First-principles data

Crystal	Space group	System	Method	Result
diamond cubic Si	Fd-3m	B on Si's site next to interstitial Mn, charge 0, spin 2, about Cs symmetry, nucleus: Mn with 1 B at 2.25 Å and 9 Si at 2.41 to 2.81 Å, part of the defect and with the most spin	DFT-HSE06	Voronoi spin population of the atom 3.746 electrons; s contribution to the site's PAW-sphere spin magnetisation 0.024 electrons; p-projected spin magnetization within the atom's PAW sphere 0.027 electrons; integrated d spin density inside the atomic PAW sphere 3.614 electrons
β-Si3N4	P63/m	C on Si's site next to a vacancy of N, charge 0, spin 1/2, on the N site with 3 Si at a mean 1.73 Å, about Cs symmetry, nucleus: Si with 3 N at 1.75 to 1.77 Å, 3.28 Å from the atom with the most spin	DD-PBE0 on HSE06 geometries	Voronoi spin population of the atom 0.011 electrons
monoclinic HfO2	#14	titanium on the hafnium site (Ti_Hf), charge +1, spin 1/2, about C1 symmetry, nucleus: Ti with 7 O at 1.88 to 2.24 Å, part of the defect, 2.07 Å from the atom with the most spin	DD-PBE0 on HSE06 geometries	Voronoi spin population of the atom -0.034 electrons
4H-SiC	P63mc	B on C's site next to O on C's site, 4H polytype, charge 0, spin 1/2, on the hexagonal site of C and the quasi-cubic site of C, about Cs symmetry, nucleus: Si with 3 C at 1.86 to 1.87 Å, with the most spin	DFT-HSE06	Voronoi spin population of the atom 0.453 electrons; s contribution to the site's PAW-sphere spin magnetisation 0.041 electrons; p-projected spin magnetization within the atom's PAW sphere 0.192 electrons
quartz (SiO2)	#154	carbon–carbon complex (C_O–C_Si), charge +1, spin 1/2, about C1 symmetry, nucleus: Si with 3 O at 1.60 to 1.62 Å and 1 C at 1.93 Å, 1.93 Å from the atom with the most spin	DD-PBE0 on HSE06 geometries	Voronoi spin population of the atom 0.005 electrons